{"compound": "Hf3ZrRh2", "space_group": "P4mm", "system": "Ti substituting for Hf (next to 5 Hf, 4 Rh and 4 Zr), 1 in 12", "method": "DFT (r2SCAN)", "D(E) averaged from about 0.4 eV below to about 0.4 eV above E_F [states/eV per atom]": 0.728}